Computed values

Co$_{2}$Ni$_{2}$Cu (space group R3m, rhombohedral), -0.75% biaxial strain in the (0001) plane / PBEsol / near-Fermi-level density of states (DOS, window half-width ≈ 0.2 eV) 1.021 states/eV per atom / electron spin polarization in an energy window around E$_{F}$ -67.13 % / largest local spin magnetic moment μ$_{spin}$ 1.575 μB
Ti$_{3}$LaB (space group Pm$\bar{3}$m, cubic) / r2SCAN (remark: doubtful) / near-Fermi-level density of states (DOS, window half-width ≈ 0.2 eV) 1.177 states/eV per atom
Al$_{2}$NP (space group P$\bar{4}$m2, tetragonal), +2.4% biaxial strain in the (110) plane, other dimensions held / PBEsol (remark: doubtful) / near-Fermi-level density of states (DOS, window half-width ≈ 0.2 eV) 0.097 states/eV per atom
ScIn2P2Bi (space group P-6m2) / r²SCAN+rVV10 / near-Fermi-level density of states (DOS, window half-width ≈ 0.2 eV) 0.556 states/eV per atom
ZrMoN$_{2}$ (space group P4/mmm, tetragonal) / PBE / near-Fermi-level density of states (DOS, window half-width ≈ 0.2 eV) 0.634 states/eV per atom / average v$_{F}$ 4.989 10⁵ m/s
InGaBi2 (space group P4/mmm) / r2SCAN / near-Fermi-level density of states (DOS, window half-width ≈ 0.2 eV) 0.493 states/eV per atom / average v$_{F}$ 10.15 10⁵ m/s
Zn$_{2}$PbSn (space group Pm, monoclinic), -1% biaxial strain in the (001) plane / PBEsol / near-Fermi-level density of states (DOS, window half-width ≈ 0.2 eV) 0.402 states/eV per atom / average v$_{F}$ 11.16 10⁵ m/s
Ta2Mo3Co3 (space group Amm2) / r2SCAN / near-Fermi-level density of states (DOS, window half-width ≈ 0.2 eV) 1.166 states/eV per atom